{"formula": "monoclinic Y4SbAsSe2", "sg": "P2/m, No. 10", "case": "As_Se^{×} center (site 1 of 2), 32-atom cell", "xc": "r²SCAN", "density of states within about 0.4 eV of the Fermi energy [states/eV per atom]": 0.312}
{"formula": "tetragonal BiLa2O2", "sg": "I4/mmm, No. 139", "case": "C_O center, 1 in 10", "xc": "LDA", "remark": "doubtful", "density of states within about 0.4 eV of the Fermi energy [states/eV per atom]": 0.368}
{"formula": "L12 Pt3Ti", "sg": "Pm-3m, No. 221", "case": "Zr_Ti center, 25% Zr", "xc": "r²SCAN-L", "density of states within about 0.4 eV of the Fermi energy [states/eV per atom]": 0.611}
{"formula": "monoclinic Ti2STe3", "sg": "Pm, No. 6", "case": "Sb_Te center (site 2 of 3), 1 in 12", "xc": "vdW-DF-cx", "density of states within about 0.4 eV of the Fermi energy [states/eV per atom]": 0.464}
{"formula": "orthorhombic Ni7Co2Fe3", "sg": "Pmmm, No. 47", "xc": "GGA-PBEsol", "density of states within about 0.4 eV of the Fermi energy [states/eV per atom]": 0.831, "spin polarization near the Fermi level [%]": -50.19, "highest spin magnetic moment among all atomic sites [μB]": 2.719}
{"formula": "trigonal NbTa2B6", "sg": "P-31m, No. 162", "xc": "r²SCAN", "density of states within about 0.4 eV of the Fermi energy [states/eV per atom]": 0.309}
{"formula": "monoclinic Mo11HfGe4", "sg": "Cc, No. 9", "case": "far pair", "xc": "HSE12", "density of states within about 0.4 eV of the Fermi energy [states/eV per atom]": 0.362}
{"formula": "rhombohedral Y4SrSe5", "sg": "R-3m, No. 166", "case": "Vac_Y^{×} center (site 1 of 2), 30-atom cell", "xc": "rev-vdW-DF2", "density of states within about 0.4 eV of the Fermi energy [states/eV per atom]": 0.345}
{"formula": "orthorhombic Ni14MoV", "sg": "Imm2, No. 44", "xc": "GGA-PBEsol", "density of states within about 0.4 eV of the Fermi energy [states/eV per atom]": 1.511, "energy of mixing ΔE_mix (reference states: VNi7 and MoNi7, both in space group P-6m2) [meV atom⁻¹]": -1.501}
{"formula": "monoclinic Ga2MnBaGe", "sg": "P2/m, No. 10", "xc": "GGA-PBEsol", "density of states within about 0.4 eV of the Fermi energy [states/eV per atom]": 0.374}
{"formula": "trigonal HgLiKF6", "sg": "P312, No. 149", "xc": "r²SCAN+SOC", "remark": "doubtful: the average over energy may be far from the value at the Fermi level itself, and can even change the other way", "density of states within about 0.4 eV of the Fermi energy [states/eV per atom]": 0.611}
{"formula": "tetragonal AlRh2Nb", "sg": "P4/mmm, No. 123", "xc": "r²SCAN+SOC", "density of states within about 0.4 eV of the Fermi energy [states/eV per atom]": 0.509}
{"formula": "monoclinic GaIn3P2Sb2", "sg": "Pm, No. 6", "case": "Vac_In^{×} center (site 1 of 3), 32-atom cell", "xc": "HSE03", "density of states within about 0.4 eV of the Fermi energy [states/eV per atom]": 0.147}
{"formula": "tetragonal BiY2O2", "sg": "I4/mmm, No. 139", "xc": "LDA", "density of states within about 0.4 eV of the Fermi energy [states/eV per atom]": 0.127}
{"formula": "CaIn2Ga2", "sg": "I4/mmm", "case": "neutral In-on-Ga antisite, 25-atom cell", "xc": "HSE", "density of states within about 0.4 eV of the Fermi energy [states/eV per atom]": 0.237}
{"formula": "Sc6Se5", "sg": "C2/m", "xc": "MVS", "density of states within about 0.4 eV of the Fermi energy [states/eV per atom]": 0.606}
{"formula": "HfBi3", "sg": "Cmcm", "xc": "HISS", "density of states within about 0.4 eV of the Fermi energy [states/eV per atom]": 0.427}
{"formula": "monoclinic SnCu2Te3", "sg": "Cm, No. 8", "case": "Se_Te center (next to 3 Cu and 1 Sn), 1 in 15", "xc": "mBEEF", "density of states within about 0.4 eV of the Fermi energy [states/eV per atom]": 0.179}
{"formula": "tetragonal GaPd2SrSi", "sg": "P4/nmm, No. 129", "case": "Sb_Si center, 1 in 8", "xc": "r²SCAN+rVV10+SOC", "density of states within about 0.4 eV of the Fermi energy [states/eV per atom]": 0.516}
{"formula": "tetragonal Ru2CaSrGe2", "sg": "P4mm, No. 99", "xc": "optB88-vdW", "density of states within about 0.4 eV of the Fermi energy [states/eV per atom]": 0.430}
{"formula": "rhombohedral Sn3Au2Pd", "sg": "R-3c, No. 167", "case": "Ga_Sn center, 16.7% Ga", "xc": "r²SCAN+SOC", "density of states within about 0.4 eV of the Fermi energy [states/eV per atom]": 0.349}
{"formula": "trigonal RhHfP", "sg": "P31m, No. 157", "case": "Vac_P^{×} center (next to 3 Hf and 6 Rh), 27-atom cell", "xc": "GGA-PBEsol", "density of states within about 0.4 eV of the Fermi energy [states/eV per atom]": 0.482}
{"formula": "triclinic Ni5Ta", "sg": "P-1, No. 2", "xc": "GGA-PBEsol", "density of states within about 0.4 eV of the Fermi energy [states/eV per atom]": 0.921}
{"formula": "monoclinic PdHf2Si2", "sg": "C2/m, No. 12", "case": "Ge_Si center (next to 5 Hf, 3 Pd and 1 Si), 1 in 12", "xc": "GGA-PBEsol", "density of states within about 0.4 eV of the Fermi energy [states/eV per atom]": 0.418}
{"formula": "cubic In15YP16", "sg": "Im-3m, No. 229", "xc": "MS0", "density of states within about 0.4 eV of the Fermi energy [states/eV per atom]": 0.442}
{"formula": "4Hc-TaSe2", "case": "C_Se center (site 1 of 4), 1 in 24", "xc": "r²SCAN+SOC", "density of states within about 0.4 eV of the Fermi energy [states/eV per atom]": 0.550}
{"formula": "MgYAu2", "sg": "P4/mmm", "xc": "HSE", "density of states within about 0.4 eV of the Fermi energy [states/eV per atom]": 0.409, "Hill-averaged shear modulus GH [GPa]": 33.04, "E_VRH [GPa]": 87.22, "elastic tensor component C11 [GPa]": 113.2, "elastic tensor component C12 [GPa]": 51.97, "elastic tensor component C13 [GPa]": 69.37}
{"formula": "tetragonal Au2CaGe2", "sg": "I4/mmm, No. 139", "case": "Ca_Au^{×} center, 25-atom cell", "xc": "HSE", "density of states within about 0.4 eV of the Fermi energy [states/eV per atom]": 0.248}
{"formula": "orthorhombic Pt2MoSi3", "sg": "Pmc21, No. 26", "xc": "r²SCAN", "density of states within about 0.4 eV of the Fermi energy [states/eV per atom]": 0.207}
{"formula": "rhombohedral AuPt", "sg": "R-3m, No. 166", "xc": "LDA", "density of states within about 0.4 eV of the Fermi energy [states/eV per atom]": 0.695}
{"formula": "Heusler HfNi2Al", "sg": "Fm-3m", "case": "Zr substituting for Hf, 1 in 8", "xc": "HSE", "density of states within about 0.4 eV of the Fermi energy [states/eV per atom]": 0.502}
{"formula": "monoclinic Ge3SiC", "sg": "Cm, No. 8", "case": "N_C center (next to 3 Ge and 1 Si), 1 in 6", "xc": "BLYP", "density of states within about 0.4 eV of the Fermi energy [states/eV per atom]": 0.107}